First-principles data

PBEsol + a wind-force scattering model predicts that the jump of one solute Zr atom into a neighboring Mo vacancy in Mo (Im-3m) (2.73 Å jump with fractional vector 0.5, 0.5, 0.5) (remark: the same calculation in r2SCAN missed its lab check; its sign is often wrong in transition metals) has an electromigration wind-force coefficient K, Z*_wind × ρ, with j parallel to the jump vector (negative = force in the direction of electron flow) of 75 uOhm cm. r²SCAN gives a barium dopant on a carbon site in 4H-silicon carbide (P6_3mc, No. 186) (substitutional site 2b, coordination number 4 with Si ligands, mean bond length at the site 1.88 Å) (remark: this charge state isn't settled) a Q_Bader(Ba), q = +4 of 1.28 e and a Q_Bader(Ba), q = +1 of 1.25 e. r2SCAN on HSE06 geometries gives a pair made of a carbon dopant on an oxygen site and a nitrogen dopant on an oxygen site in α-alumina (R-3c, No. 167) (charge 0, spin 1/2, about C1 symmetry, nucleus: Al with 5 O at 1.86 to 2.02 Å and 1 C at 1.94 Å, 1.94 Å from the atom with the most spin) (remark: the isotropic part lacks core polarization) an isotropic ²⁷Al HFCC of -32.5 MHz and a ²⁷Al anisotropic hyperfine constant b (A∥ = a + 2b) of 1.44 MHz. transition-state theory on HSE06-D3(BJ)//r2SCAN+rVV10 predicts that the reaction O-H* + MoO2Cl2 → O-MoO2Cl* + HCl at a full inhibitor layer of trimethoxy(propyl)silane (bound by Si(nPr)(OMe)3 + H* → SiC5H13O2* + CH4O; 0.7 per nm²) on methylated amorphous SiO2 as a model for SiOCH, with 2.8 Si–CH3 nm⁻² and 1.4 OH nm⁻² (1.45 nm² supercell, gas pressure 10 Pa) (remark: not checked against measurements; one patch of a glass that a learned potential made; the slab may have a lower form; with estimated vibrations) has an Arrhenius Ea of the reaction from the adsorbed state at 400 °C of 1.04 eV, a log10(k/s⁻¹) from the adsorbed state at 400 °C of 5.5, a log10 of the backward rate constant (s⁻¹) at 400 °C of 7.5 and a log10 of the reaction probability per surface collision at 400 °C of -8.8.